Compound, Symmetry, System, Functional, Remark, Result
intermetallic Ba₈Ca, "I4/mmm, no. 139", "(1 0 1) facet, 11.2 Å film", GGA-PBEsol, -, surface energy 0.44 J/m²
titanium boride (Ti₃B₄), "Immm, no. 71", -, PET-OMat-S (machine-learned potential), -, volume 9.7 Å³ per atom
A15 AuTa₃, -, "Hf incorporated on the Ta sublattice, 1 in 24", r2SCAN+SOC, "doubtful: the average over energy may be far from the value at the Fermi level itself, and can even change the other way", density of states within about 0.4 eV of the Fermi level 0.997 states/eV per atom
strontium palladium antimonide (Sr₃Pd₄Sb₄), "Immm, no. 71", "neutral Sr self-interstitial, 33-atom cell", HSE, -, density of states within about 0.4 eV of the Fermi level 0.353 states/eV per atom
MnLiNaIBr₃, "P1, no. 1", -, r²SCAN, -, hole mass (harmonic mean over directions) 2.761 m_e; shear modulus (Hill average) 2.73 GPa; Young's modulus (Hill average) 7.19 GPa; largest spin moment on one atom 4.491 μB; Poisson's ratio (Hill average) 0.317; longitudinal speed of sound in a polycrystal 1.777 km/s
intermetallic Mn₄Fe₂PtNi₃, "P4mm, no. 99", -, r²SCAN, doubtful: it relaxed to a cell whose proportions differ from the given one's by over 8%; without LO-TO splitting, top optical phonon 281 cm⁻¹
SrGeN₂, "P2₁/c, no. 14", "neutral Li in an interstitial position, 32-atom cell", r²SCAN, -, net spin moment of the cell 1 μB; largest spin moment on one atom 0.211 μB
tantalum aluminum carbide (Ta₄AlC₃), "P6₃/mmc, no. 194", "Cd incorporated on the Al sublattice, 16.7% Cd", HISS, -, density of states within about 0.4 eV of the Fermi level 0.239 states/eV per atom
intermetallic ThCd₂, "P6/mmm, no. 191", -, MS-PBEl, -, density of states within about 0.4 eV of the Fermi level 0.733 states/eV per atom
gold difluoride, "Cmce, no. 64", "two-dimensional crystal, 4 layers", PBEsol+D3, -, work function 6.26 eV
TiSi₃O₈, "P3, no. 143", "neutral vacancy on the O sublattice (site 4 of 4), 36-atom cell", r²SCAN, -, calculated widest gap near the Fermi level 4.229 eV; calculated gap between filled and empty levels 4.229 eV
MnPd5, Amm2, "neutral Mn-on-Pd antisite (site 3 of 3), 36-atom cell", GGA-PBEsol, -, mean outward shift of the defect site's first shell of neighbours -0.015 Å; largest shift of a host atom 0.081 Å
Hf5Se6Te4, Cm, "sheet, 1 layer", HSE06+D3(BJ), -, calculated band gap 0.50 eV
potassium chromium osmium oxide (KCrOsO₆), "P312, no. 149", "(11-20) facet, 10.2 Å film", HSEsol, not the ground state, largest spin moment on one atom 2.070 μB
Ti₂Te₂P, "R-3m, no. 166", "two-dimensional crystal, 3 layers", r2SCAN+D3(BJ), -, density of states within about 0.2 eV of the Fermi level 0.393 states/eV per atom
intermetallic MnCo₂Sn, "Fm-3m, no. 225", "Ga incorporated on the Co sublattice, 6.25% Ga", GGA-PBEsol, -, lattice constant a 5.934 Å; mean distance from the doped site to its 8 nearest neighbours 2.629 Å; change in volume per atom 1.704 %
ordered K₁.₅Na₀.₅ZnSn, "Pm, no. 6", -, B3LYP, -, calculated widest gap near the Fermi level 1.062 eV; calculated gap between filled and empty levels 1.062 eV
Pt2Ni2Cu2Al9, P-3m1, "neutral Ni vacancy, 45-atom cell", r²SCAN, -, mean outward shift of the defect site's first shell of neighbours 0.002 Å; largest shift of a host atom 0.144 Å
intermetallic IrRhZnGa, "F-43m, no. 216", -, rev-vdW-DF2, doubtful: it includes the strain energy of another functional's geometry, energy of formation -0.41 eV per atom
scandium titanium phosphide (ScTiP), "P4/nmm, no. 129", -, HSE, -, density of states within about 0.2 eV of the Fermi level 0.662 states/eV per atom
intermetallic MgCu₂In, "P6₃/mmc, no. 194", "(10-10) facet, 11.3 Å film", LDA, -, calculated band gap 0.00 eV
ordered Sn₀.₂₅Si₀.₂₅Ge₀.₅, "Cm, no. 8", "neutral Ge antisite on the Si site (site 2 of 4), 32-atom cell", HSE, -, mean outward shift of the defect site's first shell of neighbours 0.040 Å; largest shift of a host atom 0.054 Å
TiSn2S6, P-31m, "sheet, 2 layers", r2SCAN+D3(BJ), -, calculated smallest direct gap 0.937 eV
cesium gallium hydride (CsGaH₄), "Pnma, no. 62", "(1 0 0) facet, 14.8 Å film", HSE, "doubtful: the cells may differ in a second way, such as a distortion that only some of them made, so their differences needn't come from the stated change", surface energy 0.12 J/m²